crystal & system & method & remark & mean energy of the lowest Zr d level in the conduction band (above the valence band edge) [eV] & bottom of the lowest Zr d level in the conduction band (above the valence band edge) [eV] & top of the lowest Zr d level in the conduction band (above the valence band edge) [eV] & filling of the lowest Zr d level in the conduction band [%] & share on Zr of the lowest Zr d level in the conduction band [%] \\
\hline
Zr-doped ZnO (P63mc, 6.25% of Zn sites substituted, 2.6×10²¹ cm⁻³) & neutral dopants in a periodic supercell, undoped r2SCAN lattice parameters, without SOC & TASK on r²SCAN geometries & not checked against measurements & 4.46 & 4.26 & 4.49 & 0.0 & 69 \\